Ca3Pd3Al (space group Cmcm), spin-orbit: if heavy
functional: r²SCAN
electrical resistivity of a square nanowire 8 nm wide at 300 K (r2SCAN, with any SOC correction): 22.7 micro-ohm cm